rutile SnO2 (P42/mnm), Mn on Sn's site, charge -1, spin 2, about C2h symmetry, nucleus: Sn with 6 O at 2.00 to 2.08 Å, 3.71 Å from the atom with the most spin, mean of 2 alike by DD-PBE0 on HSE06 geometries (remark: rough, as it's sensitive to the k-mesh; the isotropic part lacks core polarization) -> a_iso(¹¹⁹Sn) -27.7 MHz, anisotropic ¹¹⁹Sn hyperfine coupling constant b (A∥ = a + 2b) -1.12 MHz